Calculated properties

[r²SCAN] Mg2ZnO3 [Cmc2_1]: mixing enthalpy with respect to P63mc ZnO and P63mc MgO = -4.992 meV per atom
[r²SCAN] BeHg4Se5 [I-4], -1% biaxial strain parallel to (001) (remark: doubtful: the gap is so narrow that the bands may be crossed or inverted): calculated band gap = 0.11 eV
[LDA (VWN)] Mg3Zr [Cmmm]: density of states within about 0.2 eV of the Fermi energy = 0.762 states/eV per atom, average Fermi velocity = 3.961 10⁵ m/s
[DD-RSH-CAM] RbKAuSb [P21/m], on the lattice of RbKAuAs: calculated E_g^dir = 1.889 eV
[HSE06] La2CdO2 [I4/mmm], at the lattice parameters of La2ZnO2: lowest optical phonon frequency at Γ (imaginary shown as negative) = 59.34 cm-1
[r²SCAN] Hg2AgAlS4 [I-42m]: calculated E_g^dir = 0.902 eV
[HSE06+D3(BJ)] ordered In0.5Ga0.5S [R3m], -1% [0001] uniaxial strain (remark: without LO-TO splitting): highest Γ-point phonon frequency = 350 cm-1
[HSE06] V5Pd [Cmmm], under an applied pressure of 4.5 GPa: density of states within about 0.2 eV of the Fermi energy = 0.585 states/eV per atom
[r²SCAN] Y2SiSe [I4_1/amd]: density of states within about 0.2 eV of the Fermi energy = 0.142 states/eV per atom
[PBEsol] InAu2Bi [Pmmn]: formation energy per atom = -0.15 eV atom⁻¹
[PET-OMat-S (machine-learned potential)] Mo2RhCo [Pmmm]: G_VRH = 111.7 GPa, E_VRH = 291.6 GPa, Poisson's ratio (Voigt–Reuss–Hill average) = 0.305, longitudinal sound speed in the polycrystalline material = 6.136 km s⁻¹, S-wave velocity of the polycrystalline material = 3.248 km s⁻¹, Θ_D (elastic) = 449.9 K
[PET-OMat-S (machine-learned potential)] SrMgCuSi2 [I-4m2]: V/N = 19.8 Å³/atom
[PET-MAD-S 1.6 (machine-learned potential)] AgAuInBS4 [I-4]: V/N = 19.9 Å³/atom
[PET-OMat-S (machine-learned potential)] MnInAl2 [I4/mmm] (remark: without LO-TO splitting): highest Γ-point phonon frequency = 305 cm-1
[r2SCAN+D3(BJ)] NaAs3 [R-3m] (remark: doubtful: it includes the strain energy of another functional's geometry): formation energy per atom = 0.31 eV atom⁻¹
[r²SCAN] Mg2Zn5O7 [R3m]: electron effective mass = 0.25 mₑ